Simulation summary

Y2ThSiON4 (space group Cmc21) by r2SCAN meta-GGA => net magnetic moment 0.00 μB/atom
Pt2ZnAl intermetallic (space group I4/mmm) by r²SCAN+rVV10 => shear modulus 84 GPa, Young's modulus 223 GPa